Task: estimate the r2SCAN result for orthorhombic TaW (110) (Cmmm, no. 65) (outermost layer a half-occupied layer of W, subsurface Ta).
Answer: isotropic part of the surface stress tensor (positive for tension) 3.5 N/m

Q: What does r2SCAN give for a dilute W impurity in TiNiSi-type MnCoGe (remark: it replaces Mn)?
A: The ΔH_sol at saturation is 0.71 eV, the solute-induced volume change is 3.2 Å³ per solute atom and the magnetic moment m of the solute is 0.4 μB.